At the the learned potential PET-MAD, at its own relaxed structure and not DFT's level, TlCd<sub>4</sub>K [Cmcm, #63] shows a volume, as a learned potential alone relaxes it of 28.45 Å³ per atom, a formation energy, as a learned potential alone relaxes it of -0.085 eV per atom and an energy above rivals, as a learned potential alone relaxes it of 40 meV per atom.
According to a learned potential, which relaxed it where DFT didn't, MoZrN<sub>3</sub> [Cmcm, #63] has a volume, as a learned potential alone relaxes it of 10.52 Å³ per atom, a formation energy, as a learned potential alone relaxes it of -0.863 eV per atom and an energy above rivals, as a learned potential alone relaxes it of 131 meV per atom.
At the the learned potential PET-OMATPES, at its own relaxed structure and not DFT's level, MnAs<sub>2</sub>O<sub>5</sub> [P1, #1] shows a volume, as a learned potential alone relaxes it of 15.32 Å³ per atom, a formation energy, as a learned potential alone relaxes it of -1.494 eV per atom and an energy above rivals, as a learned potential alone relaxes it of 46 meV per atom.
According to the learned potential PET-MAD, at its own relaxed structure and not DFT's, PbHgRh [P4/mbm, #127] has a volume, as a learned potential alone relaxes it of 21.62 Å³ per atom, a formation energy, as a learned potential alone relaxes it of -0.090 eV per atom and an energy above rivals, as a learned potential alone relaxes it of 21 meV per atom.
At the a learned potential, which relaxed it where DFT didn't level, PbCr2O8 [C2/m] shows a volume, as a learned potential alone relaxes it of 13.85 Å³ per atom, a formation energy, as a learned potential alone relaxes it of -1.321 eV per atom and an energy above rivals, as a learned potential alone relaxes it of 103 meV per atom.
At the the learned potential PET-MAD, at its own relaxed structure and not DFT's level, K4Sr3Bi3Se10 [C2/m] shows a volume, as a learned potential alone relaxes it of 31.13 Å³ per atom, a formation energy, as a learned potential alone relaxes it of -1.354 eV per atom and an energy above rivals, as a learned potential alone relaxes it of 39 meV per atom.
At the the learned potential PET-MAD, at its own relaxed structure and not DFT's level, Bi<sub>5</sub>Na<sub>3</sub>O<sub>12</sub> [Pm, #6] shows a volume, as a learned potential alone relaxes it of 13.93 Å³ per atom, a formation energy, as a learned potential alone relaxes it of -1.242 eV per atom and an energy above rivals, as a learned potential alone relaxes it of 40 meV per atom.
At the a learned potential, which relaxed it where DFT didn't level, ZnFe<sub>12</sub>N<sub>4</sub> [Im-3, #204] shows a volume, as a learned potential alone relaxes it of 10.63 Å³ per atom, a formation energy, as a learned potential alone relaxes it of 0.030 eV per atom and an energy above rivals, as a learned potential alone relaxes it of 82 meV per atom.
At the the learned potential PET-MAD, at its own relaxed structure and not DFT's level, Sn<sub>2</sub>Hf<sub>5</sub>S<sub>12</sub> [C2/m, #12] shows a volume, as a learned potential alone relaxes it of 25.08 Å³ per atom, a formation energy, as a learned potential alone relaxes it of -1.518 eV per atom and an energy above rivals, as a learned potential alone relaxes it of 14 meV per atom.
According to a learned potential, which relaxed it where DFT didn't, Be<sub>3</sub>BaLiN<sub>3</sub> [Cmme, #67] has a volume, as a learned potential alone relaxes it of 13.98 Å³ per atom, a formation energy, as a learned potential alone relaxes it of -0.903 eV per atom and an energy above rivals, as a learned potential alone relaxes it of 177 meV per atom.
According to a learned potential, which relaxed it where DFT didn't, Ti<sub>2</sub>OF<sub>4</sub> [Immm, #71] has a volume, as a learned potential alone relaxes it of 11.74 Å³ per atom, a formation energy, as a learned potential alone relaxes it of -3.378 eV per atom and an energy above rivals, as a learned potential alone relaxes it of 93 meV per atom.
According to a learned potential, which relaxed it where DFT didn't, Al<sub>6</sub>TbLi [Fm-3m, #225] has a volume, as a learned potential alone relaxes it of 17.93 Å³ per atom, a formation energy, as a learned potential alone relaxes it of -0.239 eV per atom and an energy above rivals, as a learned potential alone relaxes it of 42 meV per atom.
According to a learned potential, which relaxed it where DFT didn't, BeLiNaO<sub>2</sub> [Pbcm, #57] has a volume, as a learned potential alone relaxes it of 8.78 Å³ per atom, a formation energy, as a learned potential alone relaxes it of -2.301 eV per atom and an energy above rivals, as a learned potential alone relaxes it of 43 meV per atom.
According to a learned potential, which relaxed it where DFT didn't, Be<sub>3</sub>NiTa<sub>2</sub> [R-3m, #166] has a volume, as a learned potential alone relaxes it of 11.66 Å³ per atom, a formation energy, as a learned potential alone relaxes it of -0.235 eV per atom and an energy above rivals, as a learned potential alone relaxes it of 86 meV per atom.
At the the learned potential PET-MAD, at its own relaxed structure and not DFT's level, In<sub>2</sub>Pd<sub>3</sub>MgLi<sub>2</sub> [Pmm2, #25] shows a volume, as a learned potential alone relaxes it of 16.43 Å³ per atom, a formation energy, as a learned potential alone relaxes it of -0.573 eV per atom and an energy above rivals, as a learned potential alone relaxes it of 39 meV per atom.
At the a learned potential, which relaxed it where DFT didn't level, BeEuSbO<sub>5</sub> [C2/c, #15] shows a volume, as a learned potential alone relaxes it of 11.37 Å³ per atom, a formation energy, as a learned potential alone relaxes it of -2.630 eV per atom and an energy above rivals, as a learned potential alone relaxes it of 56 meV per atom.